First-principles data

Ge2SiS4 (P21/c), S vacancy, site 4e at 0.25 0.54 0.41; HSE06 (remark: further charges may be stable); transition level above valence band (+2/0) 1.03 eV; transition level below conduction band (+2/0) 2.01 eV
magnesium beryllium telluride (MgBe<sub>2</sub>Te<sub>3</sub>) (Cc, No. 9), Mg<sub>i</sub> center; HSE06; transition level above valence band (+2/+1) 1.98 eV; transition level below conduction band (+2/+1) 0.77 eV
C<sub>8</sub>H<sub>12</sub>Br<sub>2</sub>O<sub>4</sub> (P2<sub>1</sub>/c, No. 14), F<sub>O</sub> center, site 4e at 0.45 0.14 0.26; HSE06; transition level above valence band (+1/0) 2.45 eV; transition level below conduction band (+1/0) 3.23 eV; transition level above valence band (0/-1) 3.68 eV; transition level below conduction band (0/-1) 2.00 eV
AgIn5S8 (F-43m), Ag on In's site, site 4c at 0.25 0.25 0.25; r²SCAN with HSE06 band edges (remark: further charges may be stable); transition level above valence band (0/-2) 0.38 eV; transition level below conduction band (0/-2) 0.57 eV
beta-Ga<sub>2</sub>O<sub>3</sub>, O<sub>i</sub>–S<sub>O</sub> center; HSE06; transition level above valence band (0/-2) 4.11 eV; transition level below conduction band (0/-2) 0.07 eV
monoclinic BaBiO<sub>3</sub> (C2/m, No. 12), N<sub>O</sub> center, site 8j at 0.04 0.26 0.3; HSE06 (remark: further charges may be stable); transition level above valence band (+1/-1) 0.55 eV; transition level below conduction band (+1/-1) 0.13 eV
lithium thallium sulfide (LiTlS) (P4/nmm, No. 129), Tl<sub>i</sub> center; r²SCAN+rVV10 with HSE06 band edges (remark: further charges may be stable); transition level above valence band (+1/-1) 1.28 eV; transition level below conduction band (+1/-1) 0.23 eV
barium tin niobium oxide (Ba<sub>6</sub>SnNb<sub>4</sub>O<sub>18</sub>) (R-3m, No. 166), Va<sub>Ba</sub> center, site 6c at 0 0 0.36; HSE06 (remark: further charges may be stable); transition level above valence band (+2/-2) 0.85 eV; transition level below conduction band (+2/-2) 3.92 eV
4H-SiC (P63mc), As on Si's site next to Sc on Si's site; r²SCAN; transition level above valence band (+1/0) -0.04 eV
La3AgSiSe7 (P63), Si vacancy; HSE06; transition level above valence band (+2/0) 0.86 eV; transition level below conduction band (+2/0) 1.50 eV; transition level above valence band (0/-2) 1.24 eV; transition level below conduction band (0/-2) 1.12 eV; transition level above valence band (-2/-4) 1.80 eV; transition level below conduction band (-2/-4) 0.56 eV
stannite-type CuZn<sub>2</sub>InSe<sub>4</sub>, Al<sub>Zn</sub> center; DD-RSH-CAM; transition level above valence band (+1/0) 1.99 eV; transition level below conduction band (+1/0) 0.01 eV
Ba2YGaTe5 (Cmc21), Ba on Y's site; HSE06 (remark: further charges may be stable); transition level above valence band (0/-1) 0.04 eV; transition level below conduction band (0/-1) 1.04 eV
BaB2Se4 (Cc), B vacancy, site 4a at 0.31 0.14 0.59; r²SCAN+rVV10 with HSE06 band edges; transition level above valence band (-2/-3) 2.43 eV; transition level below conduction band (-2/-3) 0.49 eV
stannite Cu<sub>2</sub>ZnSnS<sub>4</sub>, Al<sub>Zn</sub> center; r²SCAN with HSE06 band edges; transition level above valence band (+1/0) 1.14 eV; transition level below conduction band (+1/0) 0.02 eV
ilmenite-type MgTiO<sub>3</sub>, Va<sub>Ti</sub> center; HSE06; transition level above valence band (+1/0) 1.89 eV; transition level below conduction band (+1/0) 3.42 eV; transition level above valence band (0/-3) 2.54 eV; transition level below conduction band (0/-3) 2.77 eV; transition level above valence band (-3/-4) 2.77 eV; transition level below conduction band (-3/-4) 2.54 eV
dolomite CaMg(CO<sub>3</sub>)<sub>2</sub>, Va<sub>O</sub> center; r²SCAN with HSE06 band edges; transition level above valence band (-1/-2) 7.11 eV; transition level below conduction band (-1/-2) 0.10 eV